When TaRu3RhAl3 (Amm2) is calculated with DFT (PBEsol), the bulk modulus B0 is 237 GPa.

We ran DFT (PBEsol) on rhombohedral Ca₃Ta₂O₈ (No. 166) and found that its total (electronic + ionic) dielectric constant is 35.6.

When tetragonal LiBSiS₄ (No. 82) is calculated with LAK, the computed smallest valence-to-conduction band gap at the same k-point is 3.712 eV.

When rhombohedral InSbNAs (No. 160) (lattice fixed to that of InGaNAs) is calculated with DFT-LDA, the density of states within about 0.2 eV of the Fermi energy is 0.342 states/eV per atom.

When rhombohedral Ga₄BAs₃Sb₂ (No. 160) is calculated with r2SCAN meta-GGA (remark: without LO-TO splitting), the highest optical phonon frequency at Γ is 606 cm^-1.

We ran HSE06 hybrid DFT on tetragonal ZrIrNiSi₂ (No. 119) and found that its formation energy from the elements is -0.97 eV/atom.

We ran PET-OMat-S (machine-learned potential) on tetragonal BeCd₃Te₄ (No. 121) and found that its formation energy from the elements is -0.43 eV/atom.

When D022 TaPd3 (I4/mmm) is calculated with r2SCAN meta-GGA, the ab-plane ρ × λ is 13.92 10⁻¹⁶ Ω m² and the c-axis resistivity–mean free path product is 17.93 10⁻¹⁶ Ω m².

When tetragonal MgGaN (No. 129) is calculated with DFT-LDA, the mean atomic volume is 12.3 A^3/atom.

When cubic TiMo₂Cu (No. 216) is calculated with DFT (PBEsol), the elastic Debye temperature θD is 295.4 K.

We ran DFT (PBEsol) on tetragonal CaWSe₄ (No. 88) and found that its me* is 0.76 m_0.

When hexagonal HfNi₆Ge (No. 187) is calculated with AM05, the computed electronic band gap is 0.00 eV.

We ran DFT (PBEsol) on Al2B2P3Sb (R3m) and found that its second-order elastic constant C13 is 48.88 GPa, its second-order elastic constant C33 is 236.2 GPa, its second-order elastic constant C44 is 48.61 GPa, its ν_VRH is 0.247, its estimated Vickers hardness (empirical correlation) is 9.098 GPa and its polycrystalline longitudinal sound velocity is 7.229 km/s.

In experiments on LaCu2Ge2 (I4/mmm), a = 4.265, c = 10.17 Å (CeAl2Ga2 type). We ran r2SCAN meta-GGA on tetragonal LaCu₂Ge₂ (No. 139) and found that its volumetric mass density is 7.554 g/cm^3, its mean nearest-neighbour distance is 2.617 Å, its length of lattice vector a is 4.218 Å, its c-axis lattice parameter is 10.16 Å and its average nearest-neighbor distance at the 4-coordinate Cu site is 2.461 Å.

We ran DFT (PBEsol) on orthorhombic In₃PAsSb (No. 20) and found that its elastic Debye temperature θD is 233.7 K.

When monoclinic MgY₂F₈ (No. 12) (uniaxial [010] strain of -1.5%) is calculated with r2SCAN+D3(BJ)-ATM, the total (electronic + ionic) dielectric constant is 8.0.

When hexagonal VIrCo (No. 194) (+1.5% (0001) biaxial strain) is calculated with PBEsol+DMFT, the largest lasting magnetic moment of any d shell in the paramagnetic regime is 0.180 μ_B, the largest equal-time local magnetic moment of any d shell is 1.847 μ_B and the quasiparticle mass enhancement 1/Z is 1.289.

When hexagonal V₂CIn (No. 194) is calculated with PET-OMat-S (machine-learned potential) (remark: without LO-TO splitting), the highest optical phonon frequency at Γ is 658 cm^-1.

When K4SeSO6 (P3m1) (-1% biaxial strain in the (0001) plane) is calculated with DFT-LDA, the computed smallest valence-to-conduction band gap at the same k-point is 4.281 eV.

We ran r2SCAN+D3(BJ) on orthorhombic Y₂WN₄ (No. 70) and found that its me* is 0.37 m_0.

We ran TM on tetragonal Y₂PtAg (No. 123) and found that its mean atomic volume is 22.0 A^3/atom.

When rhombohedral MgBeZn₂Te₄ (No. 160) (-1.6% (10-10) biaxial strain) is calculated with HSE06 hybrid DFT, the computed smallest valence-to-conduction band gap at the same k-point is 2.614 eV, the E_strained − E_unstrained is 4.158 meV atom⁻¹ and the avg. in-plane stress (+ = tension) is -1.484 GPa.

We ran PET-OMat-S (machine-learned potential) on tetragonal BaRu₂SiP (No. 107) and found that its G_VRH is 48.50 GPa, its E_Hill is 119.6 GPa, its second-order elastic constant C11 is 186.7 GPa, its second-order elastic constant C12 is 78.27 GPa, its second-order elastic constant C13 is 39.02 GPa and its second-order elastic constant C33 is 74.47 GPa.

We ran r2SCAN meta-GGA on orthorhombic TaNb₃Mo₄ (No. 47) (uniaxial [010] strain of +1.6%) (remark: without LO-TO splitting) and found that its highest optical phonon frequency at Γ is 253 cm^-1.